{"compound": "monoclinic Mg₂MnGa₂V₃O₂(PO₄)₄(OH)F", "space_group": "Pm", "method": "r2SCAN+U", "density [g/cm³]": 3.50, "energy above competing phases [meV/atom]": 105}
{"compound": "Zn3MnVN4", "space_group": "Cm", "method": "r2SCAN meta-GGA", "density [g/cm³]": 5.70, "energy above competing phases [meV/atom]": 70, "cohesive energy [eV/atom]": 3.95, "states at Fermi level [per eV per atom]": 0.10}
{"compound": "orthorhombic gadolinium scandate", "method": "r2SCAN meta-GGA", "density [g/cm³]": 6.64, "energy above competing phases [meV/atom]": -6, "cohesive energy [eV/atom]": 7.11, "expt.": "density = 6.638 g/cm³ (perovskite, from unit-cell volume)"}
{"compound": "Mg4HfN4", "space_group": "Pnnm", "method": "r2SCAN+rVV10", "density [g/cm³]": 4.70, "energy above competing phases [meV/atom]": 79, "cohesive energy [eV/atom]": 4.91}